Computed values

Task: estimate the r2SCAN+rVV10 result for HfMgSc$_2$Te$_6$ (Fdd2, No. 43).
Answer: energy of a vacancy of Te in a face 2.67 eV

Q: What does r²SCAN give for CoSb$_2$Sc$_3$ (Pnma, No. 62) (remark: another defect is cheaper)?
A: The energy of the cheapest swap of two unlike atoms is 2.82 eV.

Task: estimate the r²SCAN result for Hf$_5$S$_8$Zr (Pm, No. 6).
Answer: shear modulus 70 GPa and Young's modulus 172 GPa

Task: estimate the r2SCAN+rVV10 result for α-GaLiO$_2$.
Answer: shear modulus 92 GPa and Young's modulus 227 GPa

Q: What does r2SCAN+U, scaled to measurement give for Br$_4$HgMg$_3$S$_2$ (C2/m, No. 12)?
A: The energy of Mn²⁺'s emission from r2SCAN+U is 1.66 eV.

Task: estimate the HSE06 result for F$_2$O$_4$PScZn (Pna2$_1$, No. 33).
Answer: calculated band gap 6.86 eV

Task: estimate the r²SCAN result for the (10-17) surface of Ti3Nb2Ru2 (R-3m).
Answer: surface energy 2.46 J/m²

Q: What does r²SCAN give for Ni$_{47}$Ti$_{16}$ (C2/m, No. 12) (no spin)?
A: The density is 8.07 g/cm³, the cohesive energy is 5.10 eV/atom and the states at Fermi level is 0.169 per eV per atom.